Simulation summary

triclinic C$_{10}$H$_{12}$P$_2$O$_4$ [P-1] by r²SCAN+D3(BJ) -> unit-cell edge length a 5.491 angstrom, b 6.265 angstrom, c-axis lattice parameter 8.854 angstrom, crystal density 1.463 g cm⁻³, mean nearest-neighbour (NN) spacing 1.214 angstrom, minimum distance from P to its nearest neighbors 1.411 angstrom
monoclinic TiMnTe$_4$ [C2/m], at 4 GPa by r²SCAN+rVV10 -> electronic density of states near the Fermi level (within about 0.2 eV) 0.379 states/eV per atom, spin polarisation in the vicinity of the Fermi level 54.31 %, highest spin moment of any atom 3.601 μ_B